First-principles data

a-Si3N4 surface bearing 4.3 NH2 groups and 4.3 NH groups per nm², reaction N-H* + MoCl5 → N-MoCl4* + HCl at a full inhibitor layer of 2,2,6,6-tetramethyl-3,5-heptanedione (enol) (bound by Hthd + NH2* → C11H19O2* + NH3; 1.7 per nm²), less one molecule per cell,, 1.16 nm² cell
functional: r²SCAN+rVV10
remark: not checked against measurements; an unconfirmed saddle; its edge-sharing tetrahedra may be unusually reactive; one patch of a glass that a learned potential made; the reference layer relaxed to a lower form; the slab has a lower form
ETS relative to the separated reactants: -1.04 eV
inhibitor-induced shift in transition-state energy (inhibited minus uninhibited surface, each at its best site): -0.04 eV

methylated a-SiO2 representing SiOCH, with surface densities of 2.8 nm⁻² for Si-CH3 and 1.4 nm⁻² for OH, reaction [C4H12NSi]* + CoCp(CO)2 → [C4H12NSi]Co(C5H5)(CO)* + CO (CoCp(CO)2 = dicarbonyl(cyclopentadienyl)cobalt) at a full inhibitor layer of bis(dimethylamino)dimethylsilane (bound by SiMe2(NMe2)2 + H* → SiC4H12N* + C2H7N; 0.7 per nm²), 1.45 nm² cell
functional: rev-vdW-DF2//r²SCAN+rVV10
remark: not checked against measurements; one patch of a glass that a learned potential made; the slab may have a lower form
ETS relative to the separated reactants: 1.31 eV
Ea from the adsorbed state: 1.82 eV
reaction energy to the adsorbed products, relative to the separated reactants: 1.20 eV
reaction energy to the fully separated products, referenced to the separated reactants: 1.21 eV

bare Ru(0001) slab, reaction Ru(PhEt)(Et-chd) → Ru(PhEt)* + Et-chd* (Ru(PhEt)(Et-chd) = (1-ethyl-1,4-cyclohexadiene)(ethylbenzene)ruthenium) at a full inhibitor layer of 3-hexyne (bound by hexyne → C6H9* + ½ H2; 3.2 per nm²), less one molecule per cell,, 1.57 nm² cell
functional: rev-vdW-DF2//r²SCAN+rVV10
remark: not checked against measurements; from a constrained structure, not a true saddle
ETS relative to the separated reactants: 4.24 eV
Ea from the adsorbed state: 4.82 eV
inhibitor-induced shift in transition-state energy (inhibited minus uninhibited surface, each at its best site): 5.90 eV